Calculated properties

low-cristobalite SiO2(101) carrying 4.9 single silanol (≡Si–OH) sites per nm², etch step (*O)3Si(CF3) + HCl(g) → (*O)3SiCl + CHF3(g) (HCl replacing CF3), lateral cell size: 1.63 nm² by r²SCAN+rVV10 → product Si-Cl bond length (new bond) 2.04 Å
Si(100)-(2×1), with one Cl on each dimer atom, etch step (*Si)2SiCl2 + HCl(g) → (*Si)SiCl3 + *SiH (HCl breaking the Si-Si back bond; once the site has reacted with 1 HCl), 1.18 nm² cell by r²SCAN+rVV10 (remark: includes the strain of a crowded layer) → Si-Cl distance of the newly formed bond in the product 2.04 Å, Si-H distance of the newly formed bond in the product 1.48 Å
Si0.5Ge0.5(100)-(2×1), with one Cl on each dimer atom, etch step (*Ge)(*Si)SiCl2 + HCl(g) → (*Si)SiCl3 + *GeH (HCl breaking the Si-Ge back bond; once the site has reacted with 1 HCl), 1.22 nm² cell by r²SCAN+rVV10 (remark: includes the strain of a crowded layer; one random arrangement of the alloy; other bonds change too) → Si-Cl distance of the newly formed bond in the product 2.05 Å, Ge-H distance of the newly formed bond in the product 1.74 Å
a-Si3N4 surface model with 4.3 NH2 sites and 4.3 NH sites per nm², etch step (*N)2SiF2 + HCl(g) → (*N)SiClF2 + *NH (HCl breaking the Si-N back bond; once the site has reacted with 1 HF), at the Si atom initially bonded to two F (1.59, 1.61 Å) and two N (1.73, 1.75 Å), 1.73 Å bond cleaved, 1.16 nm² surface cell by r²SCAN+rVV10 (remark: its edge-sharing tetrahedra may be unusually reactive; one patch of a glass that a learned potential made; one site of one small amorphous model; the surface is metastable, as it has a lower form) → product Si-Cl bond length (new bond) 2.08 Å, product N-H bond length (new bond) 1.02 Å
H/4H-SiC(0001) (one H on every first-layer Si), reaction Si-H* + MoOCl4 → Si-Cl* + MoHOCl3, 0.98 nm² periodic slab model by r²SCAN+rVV10 (remark: on the hexagonally stacked one of this polytype's two terraces) → product-state length of the newly formed Si–Cl bond 2.07 Å